Computed values

We ran revPBE on Cd5Sn (No. 155) and found that its density of states within about 0.2 eV of the Fermi level is 0.441 states/eV per atom.
We ran RPBE on Pt3In (No. 221) (in the Pt3Ag lattice) (remark: doubtful) and found that its density of states within about 0.2 eV of the Fermi level is 0.691 states/eV per atom.
As measured, FeCo (Pm-3m) has an ordered moment of 2.9 μB (for Fe). When B2 FeCo is calculated with PBE, the density of states within about 0.2 eV of the Fermi level is 0.720 states/eV per atom, the mean Fermi velocity is 3.878 10⁵ m/s, the spin polarisation near the Fermi level is -56.55 % and the largest spin moment on one atom is 2.750 μB.
When In4PAsSb2 (No. 160) (+2% equibiaxial strain in (0001)) is calculated with PBEsol (remark: doubtful), the density of states within about 0.2 eV of the Fermi level is 0.052 states/eV per atom.